With PBEsol, we obtain for hexagonal K10N3I (#187) a D_calc of 1.832 g cm⁻³, a mean nearest-neighbor separation of 2.887 Å, a unit-cell edge length a of 10.37 Å, a c-axis length of 5.446 Å and an average nearest-neighbor distance at the 6-coordinate I site of 3.973 Å.
With SevenNet-0 (machine-learned potential), we obtain for hexagonal Ni6BSi2 (#189) (+0.5% biaxial strain in the (0001) plane) an energy difference ΔE with respect to the unstrained lattice of 0.193 meV/atom and an average in-plane stress (σxx + σyy)/2 (tensile > 0) of 0.605 GPa.